Calculated properties

Calculations on the reaction Al-O + NH3 → Al-NH2 + H-O of one molecule with one Al-O bond in amorphous LaAlO3 (at one 1.81 Å bond picked as typical, with the attacked Al bonded to 4 O, and the leaving O to 2 Al and 2 La at angles of 94°, 97° and 158° to the bond) with transition-state theory on r2SCAN+rVV10 (remark: not checked against measurements; a learned potential made the glass; other bonds change too; may be several orders of magnitude too high; the search is unsure in glasses with a metal; includes the molecule's move from another atom, where it may react more easily; rough, as the saddle's unstable mode wasn't resolved; the attacked bond doesn't fully break; no tunnelling or back reaction) yield a log10 of the rate constant in s⁻¹ (once the molecule is beside the bond, 25 °C) of -14.6.

Calculations on the reaction Ge-Se + H2O → Ge-OH + H-Se of one molecule with one Ge-Se bond in GeSe2 with an amorphous structure (single typical site: bond length 2.4 Å, Ge under attack with 4 Se neighbors, departing Se with 2 Ge neighbors and a bond angle of 101°) with transition-state theory on r2SCAN+rVV10 (remark: not checked against measurements; a learned potential made the glass; may be several orders of magnitude too high; the highest of 2 saddles; no tunnelling or back reaction) yield a log10 of the rate constant in s⁻¹ (once the molecule is beside the bond, 25 °C) of -12.3 and a log10 of the rate per bond in s⁻¹ (in equilibrium with the gas at 1 bar, 25 °C) of -12.7.

With BEEF-vdW + harmonic transition-state theory on rescaled rev-vdW-DF2 geometries and vibrations, we obtain for out-diffusion of nitrogen at the (111) face of platinum (N overlayer of areal density 10.6 nm⁻² (5 atoms per cell), most weakly held atom rising from its optimal site 2.15 to 4.3 Å beneath the surface to its optimal site no more than 2.15 Å beneath it, remainder left adsorbed) (remark: not checked against measurements) a log10 of the rate constant in s⁻¹ (200 °C) of -4.9, a log10 of the rate constant in s⁻¹ (300 °C) of -1.7 and a log10 of the rate constant in s⁻¹ (400 °C) of 0.6.

With transition-state theory on r2SCAN+rVV10, we obtain for the reaction Sn-O + CH3OH → Sn-OCH3 + H-O of one molecule with one Sn-O bond in SnO2 with an amorphous structure (one bond selected for low product energy, r = 2.09 Å, CN(attacked Sn) = 6 O, CN(leaving O) = 3 Sn, angles to the bond at the leaving atom 106° and 124°) (remark: not checked against measurements; a learned potential made the glass; other bonds change too; the search is unsure in glasses with a metal; includes the molecule's move from another atom, where it may react more easily; a higher saddle may lie on the way; no tunnelling or back reaction) a log10 of the rate constant in s⁻¹ (once the molecule is beside the bond, 400 °C) of 4.8 and a log10 of the rate constant in s⁻¹ (once the molecule is beside the bond, 900 °C) of 8.7.

With transition-state theory on r2SCAN+rVV10, we obtain for the reaction W-O + HF → W-F + H-O of one molecule with one W-O bond in WO3 with an amorphous structure (at a typical 1.69 Å W–O bond, attacked W bonded to 6 O, leaving O bonded to 1 W) (remark: not checked against measurements; a learned potential made the glass; its cells are open ones, with large voids; the search is unsure in glasses with a metal; the attacked bond doesn't fully break; no tunnelling or back reaction) a log10 of the rate constant in s⁻¹ (once the molecule is beside the bond, 400 °C) of 4.5, a log10 of the rate per bond in s⁻¹ (in equilibrium with the gas at 1 bar, 400 °C) of 1.3, a log10 of the rate constant in s⁻¹ (once the molecule is beside the bond, 900 °C) of 7.5 and a log10 of the rate per bond in s⁻¹ (in equilibrium with the gas at 1 bar, 900 °C) of 3.2.

Calculations on inward diffusion of C at the Al-terminated γ-TiAl(110) surface (indices of the four-atom cell, 1.5 C atoms/nm², from its most stable site up to 2.15 Å deep to that 2.15 to 5 Å deep) with r2SCAN+rVV10 + harmonic transition-state theory on rescaled rev-vdW-DF2 geometries and vibrations (remark: not checked against measurements; the slab may have a lower magnetic state; a whole plane shifted sideways, so it may depend on the slab's size) yield a log10 of the rate constant in s⁻¹ (200 °C) of -15.3, a log10 of the rate constant in s⁻¹ (300 °C) of -10.3 and a log10 of the rate constant in s⁻¹ (400 °C) of -6.8.

Calculations on inward diffusion of H at the Si-terminated PtSi(011) surface (axes b < a < c, the most weakly bound atom of an adsorbed layer of 10.1 H atoms/nm² (8 per cell), with the others left on the surface, from its most stable site on the surface to that up to 2.37 Å deep, no tunneling) with rev-vdW-DF2 + harmonic transition-state theory (remark: not checked against measurements; metastable, as a structure with two adatoms bonded lies lower) yield a log10 of the rate constant in s⁻¹ (200 °C) of -1.6, a log10 of the rate constant in s⁻¹ (300 °C) of 0.9 and a log10 of the rate constant in s⁻¹ (400 °C) of 2.7.

With BEEF-vdW + harmonic transition-state theory on rescaled rev-vdW-DF2 geometries and vibrations, we obtain for inward C diffusion at the ε-TaN(10-11) surface with N termination (from the most stable adsorbed state of C to its most stable absorbed state at depth ≤ 2.15 Å, at 1.2 atoms/nm²) (remark: not checked against measurements; rough, as the saddle is mainly a motion of other atoms) a log10 of the rate constant in s⁻¹ (200 °C) of -5.8, a log10 of the rate constant in s⁻¹ (300 °C) of -2.5 and a log10 of the rate constant in s⁻¹ (400 °C) of -0.3.